Calculated properties

[CCSD(T) with measured sublimation enthalpies and rev-vdW-DF2's formation energy of the solid] reaction 2 Ni(acac)2(g) + 13/2 [AlH(CH3)2]2(g) → Ni2Al3(s) + 4 Al(acac)(CH3)2(g) + 6 Al(CH3)3(g) + 13/2 H2(g), acac: acetylacetonate: reaction enthalpy at 298 K = -7.95 eV
[ωB97M-V with measured sublimation enthalpies] reaction Cu(hfac)(cod)(g) + 8 O3(g) + 5/2 H2(g) → Cu(s) + cod(g) + 5 CO2(g) + 8 O2(g) + 6 HF(g), cod: 1,5-cyclooctadiene, hfac: hexafluoroacetylacetonate (remark: this method missed its lab check): reaction enthalpy at 298 K = -35.06 eV
[CCSD(T) with measured sublimation enthalpies] conversion of gaseous W(C6H6)2 + 6 H2O into solid W and gaseous C6H6 + 6 CO + 9 H2: reaction enthalpy at 298 K = 5.00 eV
[CCSD(T) with measured sublimation enthalpies and rev-vdW-DF2's formation energy of the solid] the reaction 2 PtF6(g) + SiH2I2(g) → Pt2Si(s) + 6 F2(g) + H2(g) + I2(g): reaction enthalpy at 298 K = 10.39 eV
[CCSD(T) with measured sublimation enthalpies] reaction 2 MoCp2Cl2(g) + 10 N2H4(g) → Mo(s) + MoCl4(g) + 20 HCN(g) + 20 H2(g): reaction enthalpy at 298 K = 13.71 eV
[ωB97M(2) with measured sublimation enthalpies] Pt(PF3)4(g) + 2 O2(g) → Pt(s) + 4 POF3(g) (remark: the same calculation in ωB97M-V missed its lab check): reaction enthalpy at 298 K = -9.91 eV
[CCSD(T) with measured sublimation enthalpies] reaction IrCl(CO)3(g) + Zn(C2H5)2(g) → Ir(s) + Zn(C2H5)Cl(g) + 1/2 C2H4(g) + 1/2 C2H6(g) + 3 CO(g): reaction enthalpy at 298 K = 0.33 eV
[CCSD(T) with measured sublimation enthalpies and rev-vdW-DF2's formation energy of the solid] reaction Ru(Me-amd)2(CO)2(g) + AlH(CH3)2(g) → RuAl(s) + 3 C2H4(g) + 4 HCN(g) + 2 CO(g) + 9/2 H2(g), Me-amd: N,N'-dimethylacetamidinate: reaction enthalpy at 298 K = 6.16 eV